Computed values

Formula  Symmetry  System  Theory  Result
tetragonal barium niobium nickel arsenide (BaNbNiAs2)  I-4m2, No. 119  -  r2SCAN+rVV10  near-Fermi-level density of states (DOS, window half-width ≈ 0.4 eV) 0.664 states/eV per atom
orthorhombic nickel monoboride (NiB)  Cmcm, No. 63  -  DFT-HSE06  near-Fermi-level density of states (DOS, window half-width ≈ 0.4 eV) 0.187 states/eV per atom
Hf3TaMn4  P4/mmm  -  DFT-r2SCAN  near-Fermi-level density of states (DOS, window half-width ≈ 0.4 eV) 0.887 states/eV per atom; near-EF spin polarization -59.06 %; largest on-site spin moment 1.678 μ_B
CaCu4As2  R-3m  Zn substituting for Cu (next to 4 As and 6 Cu), 1 in 16  GAM  near-Fermi-level density of states (DOS, window half-width ≈ 0.4 eV) 0.200 states/eV per atom
hexagonal Ba-Ga-Al compound Ba3Ga2Al3  P63/mmc, No. 194  In at the Ga position (InGa), 1/8 substitution  r2SCAN+SOC  near-Fermi-level density of states (DOS, window half-width ≈ 0.4 eV) 0.405 states/eV per atom
PtPd5  C2/m  neutral Pd vacancy (site 3 of 3), 36-atom cell  DFT-PBEsol  near-Fermi-level density of states (DOS, window half-width ≈ 0.4 eV) 1.651 states/eV per atom
monoclinic Pt6Ir2GeSi7  Pm, No. 6  neutral Si vacancy (VSi) (site 2 of 7), supercell size: 32 atoms  DFT-HSE06  near-Fermi-level density of states (DOS, window half-width ≈ 0.4 eV) 0.179 states/eV per atom
tetragonal Mg-In-Bi compound Mg2InBi  P4/mmm, No. 123  Sb at the Bi position (SbBi), 1/8 substitution  MS0  near-Fermi-level density of states (DOS, window half-width ≈ 0.4 eV) 0.382 states/eV per atom
tetragonal nickel gallium selenide (Ni5GaSe8)  I-4m2, No. 119  N at the Se position (NSe) (next to 1 Ga and 3 Ni), 1/16 substitution  optB88-vdW  near-Fermi-level density of states (DOS, window half-width ≈ 0.4 eV) 0.606 states/eV per atom
orthorhombic hafnium tantalum molybdenum silicide (Hf2TaMoSi2)  Pmn21, No. 31  -  DFT-HSE06  near-Fermi-level density of states (DOS, window half-width ≈ 0.4 eV) 0.201 states/eV per atom
Ag3Cu3Al  R3m  Pd substituting for Ag (site 3 of 3), 1 in 12  DFT-r2SCAN  near-Fermi-level density of states (DOS, window half-width ≈ 0.4 eV) 0.272 states/eV per atom
orthorhombic Mg-Rh-In compound MgRh2In  Cmcm, No. 63  -  SCAN+rVV10  near-Fermi-level density of states (DOS, window half-width ≈ 0.4 eV) 0.325 states/eV per atom